r²SCAN predicts that Li_i at the C-terminated core of the 90° Shockley partial of a basal-plane dislocation in hexagonal silicon carbide (P63mc) (4H polytype, Burgers vector 1/3⟨1-100⟩, line along ⟨11-20⟩, glide plane (0001), core structure: glide set, with the single-period reconstruction, one defect per 12.3 Å of line) has a Li nearest-neighbour distance at the dislocation core (q = +1) of 1.90 Å, a net atomic charge of Li at the dislocation core from Löwdin population analysis, charge state +1 of 0.78 e, a lowest-energy site to core center distance (q = +1) of 3.5 Å and a Voronoi excess volume, before segregation, of its most favourable core site at charge +1 of 3.0 %.